First-principles data

| Compound | Case | Theory | Remark | Bader charge averaged over the cations in cation plane 7 [e] | Bader charge averaged over the cations in cation plane 8 [e] |
|---|---|---|---|---|---|
| MFM capacitor at V = 0 (film: Pca21 Hf0.5Zr0.5O2 (001), both electrodes: Mo (110)) | 8 cation planes thick, ordered alloy, bcc Mo strained to fit the film, abrupt single-domain model, polarization counted from cubic fluorite, with 1/6 O added for each outermost cation at its top interface, polarized away from the top interface, planes counted from the interface that the polarization points away from | r2SCAN+rVV10 | not checked against measurements | 2.66 | 2.27 |
| RuO2/o-Hf0.5Zr0.5O2/RuO2 stack in short circuit ((001)-oriented Pca2_1 film, O-terminated (100) electrodes) | 8 cation planes thick, ordered alloy, rutile RuO2 strained to fit the film, abrupt single-domain model, polarization counted from cubic fluorite, polarized from bottom to top, with one O vacancy in the outermost layer at the bottom interface, one per 79 Å², neutral cell, planes counted from the interface that the polarization points away from | r2SCAN+rVV10 | not checked against measurements; the film became distorted at an interface | 2.66 | 2.62 |
| short-circuited ZrN(111)/Al0.67Sc0.33N(0001)/ZrN(111) capacitor with a wurtzite film and Zr-terminated electrodes | 8 cation planes thick, ordered alloy with zigzag chains of the rarer cation, rock-salt ZrN strained to fit the film, abrupt single-domain model, planes counted from the interface that the polarization points away from | r2SCAN+rVV10 | not checked against measurements | 2.22 | 1.46 |
| a shorted capacitor of polar (Pca21) HfO2 (001) between Ta-ended TaN(111) electrodes | 8 cation planes thick, rock-salt TaN strained to fit the film, abrupt single-domain model, polarization counted from cubic fluorite, planes counted from the interface that the polarization points away from | r2SCAN+rVV10 | not checked against measurements; an electrode reconstructed | 2.65 | 2.13 |